GeSb2Se4 (I-4m2) by PET-OMat-S (machine-learned potential) (remark: without LO-TO splitting) → ω_max(Γ) 138 1/cm